| Compound | Symmetry | Method | Remark | Highest optical phonon frequency at Γ [cm⁻¹] |
|---|---|---|---|---|
| Ar | Pm-3n, no. 223 | SevenNet-l3i5+D3(BJ) (machine-learned potential) | without LO-TO splitting | 57 |